1. Ge3Si5C4 (Pm): r2SCAN energy of formation 0.57 eV/atom
2. SnSi$_2$Ge$_3$ (P3m1), gallium atom occupying a silicon lattice site (site 2 of 4), 1 in 12: PBE computed gap between filled and empty levels 0.000 eV
3. Cr$_2$ICl$_5$, nanosheet: WC (remark: doubtful) electron affinity 5.10 eV
4. GaAlAs$_2$ (11$\bar{2}$0) (R3m), 6.0 Å film: PBEsol electron affinity 5.02 eV